At the HSE level, BeZn5Se6 (P3m1) shows a calculated lowest direct band-gap energy E_dir of 2.714 eV. At the r²SCANh level, orthorhombic CsInBr3 (Imm2) (-4.5% (001) biaxial strain) shows a calculated lowest direct band-gap energy E_dir of 3.635 eV. At the LDA (VWN) level, tetragonal Li2CaOSe (P4/mmm) shows a calculated lowest direct band-gap energy E_dir of 2.607 eV. According to HISS, tetragonal AgMn2InTe4 (I-42m) has a calculated lowest direct band-gap energy E_dir of 2.427 eV and a maximum local spin moment of 4.666 Bohr magnetons. At the GGA-PBEsol level, trigonal KMgSbCl6 (P312) shows a calculated lowest direct band-gap energy E_dir of 3.460 eV. According to r²SCAN+SOC, tetragonal MnGaSn (I4mm) (same cell size and shape as MnAlSn) has a calculated lowest direct band-gap energy E_dir of 0.700 eV. According to MS0, CuPt-ordered GaP0.5As0.5 (+0.5% (0001) biaxial strain) has a calculated lowest direct band-gap energy E_dir of 1.353 eV. Experimentally, GaP0.5As0.5 (alloy, F-43m) has a smallest direct gap of 2.04 eV (polycrystal, 1e+17 carriers per cm³, 300 K, electroreflectance). At the AM05 level, In3Ga5P8 (R3m) shows a calculated lowest direct band-gap energy E_dir of 0.831 eV. At the DFT-LDA level, monoclinic Ca2SnF8 (C2/m) (+2.25% shear deformation between [010] and [001]) shows a calculated lowest direct band-gap energy E_dir of 4.662 eV. According to r²SCAN+D3(BJ), rhombohedral CaMgAsI (R-3m) (same cell size and shape as CaMgSbI) has a calculated lowest direct band-gap energy E_dir of 2.537 eV. According to HSE, rhombohedral NaYIn2Br6 (R3) has a calculated lowest direct band-gap energy E_dir of 4.230 eV. At the HSE level, cubic Na2LiGaF6 (Fm-3m) shows a calculated lowest direct band-gap energy E_dir of 8.402 eV.